Computed values

PBE+D3 gives the (10-10) surface plane of MgZn5O6 (P31m) (9.7 Å thick layer) (remark: doubtful: it includes the strain energy of another functional's geometry) a surface energy γ of 1.28 J m⁻².
Experimentally, SiO2 (amorphous) has a mean surface energy of 0.26 J/m² (296 K, total surface energy, anhydrous, heat of solution). GGA-PBEsol gives the (110) surface of orthorhombic tridymite (SiO2) (C2221) (4.4 Å film) (remark: doubtful: it includes the strain energy of another functional's geometry) a surface energy γ of 0.56 J m⁻².
LDA predicts that the (010) surface plane of RuIr5 (C2/m) (12.1 Å thick layer) has a surface energy γ of 3.62 J m⁻².
GGA-PBE predicts that the (110) surface plane of NiCuZn2 (P4/mmm) (3.8 Å thick layer) has a surface energy γ of 1.31 J m⁻².
PBE+D3 gives the (11-20) surface plane of BaAg2S2 (P-3m1) (8.8 Å thick layer) a surface energy γ of 0.72 J m⁻².
MACE-MPA-0 (machine-learned potential) predicts that the (100) surface plane of FeCo2Ni2 (C2/m) (7.1 Å thick layer) has a surface energy γ of 2.38 J m⁻².
GGA-PBE gives the (10-10) surface plane of Sc2Pb (P63/mmc) (17.8 Å thick layer) a surface energy γ of 0.99 J m⁻².
GGA-PBE gives the (11-20) surface of NaLaO2 (R-3m) (7.2 Å film) (remark: doubtful: it includes the strain energy of another functional's geometry) a surface energy γ of 0.94 J m⁻².